DFT results

crystal	symmetry	system	method	result	measured
monoclinic InGaO3	C2/m	-	PBEsol	cell length a 12.97 angstrom; lattice constant b 3.227 angstrom; length of lattice vector c 6.008 angstrom; mass per unit volume 6.274 g/cc; mean nearest-neighbour distance 1.903 angstrom; angle β between the conventional lattice vectors a and c 101.8 degrees	-
MoReS3Se	Pmn2_1	two-dimensional structure, 1 layer	LDA	DOS near E_F (about ±0.2 eV) 0.511 states/eV per atom	-
ferroelectric LiNbO3	-	-	PBE	single-crystal elastic constant C44 45.73 GPa; Poisson's ratio (Voigt–Reuss–Hill average) 0.273; polycrystalline longitudinal elastic wave velocity v_l 6.261 km s⁻¹; transverse sound velocity v_t of the polycrystalline aggregate 3.500 km s⁻¹; Debye temperature (elastic) 523.2 K	C44 = 60 GPa (single crystal), Poisson's ratio = 0.258 (trigonal, single crystal, 293 K, Hill average of single-crystal constants, adiabatic, resonance), longitudinal speed of sound = 7.4 km/s, transverse speed of sound = 3.777 km/s (trigonal, single crystal, 293 K, Hill average of single-crystal constants, adiabatic, resonance), Debye temperature = 583 K (4 to 10 K, calorimetric, niobium-rich crystal, heat capacity)
CuCrS2	R3m	(11-20) face, 3.5 Å film	PBEsol	mean nearest-neighbour distance 2.215 angstrom; film thickness (nucleus to nucleus) 2.136 angstrom; minimum atomic pair distance r_min 2.201 angstrom	-